Simulation summary

[LAK on r2SCAN geometries] amorphous ternary oxide containing indium and zinc in a mole ratio of 1 to 5, O atom (neighbours Zn at 1.99 Å (which has 4 O), Zn at 2.00 Å (3 O), Zn at 2.01 Å (4 O), Zn at 2.15 Å (4 O); 2.68 Å from the defect) at an O vacancy (charge +1; the missing O was bonded to 4 Zn; nearest metals Zn at 1.8 Å, Zn at 2.1 Å, Zn at 2.3 Å, Zn at 2.6 Å and Zn at 3.6 Å) (remark: a learned potential made the glass; it may ionize in a larger cell; this form is never the stable one in HSE06): Ns↑ − Ns↓ in the atom's PAW sphere = 0.005 electrons, p-electron spin moment of the atom within its PAW sphere = 0.041 electrons